Computed values

## Ba6PtSb2 (space group P31m), Pb substituting for Sb, 1 in 6
DFT (PBEsol) results
substitution energy: 1.03 eV

## RhTi₂Si₂ (space group P4/mbm), (100) surface plane, 6.1 Å film
DFT (LDA) results
density of states within about 0.2 eV of the Fermi level: 0.847 states/eV per atom

## CuPt₂Co (space group R3m), (112̄0) surface plane, 6.7 Å film
hybrid DFT (HSE06) results
remark: doubtful: it includes the strain energy of another functional's geometry
surface energy: 1.78 J/m²

## CuAgIrY₃Mg₃ (space group P3), neutral Ir-on-Mg antisite defect, 27-atom cell, from the pure elements
r2SCAN+SOC results
remark: doubtful: it includes the strain energy of another functional's geometry
formation energy: -0.28 eV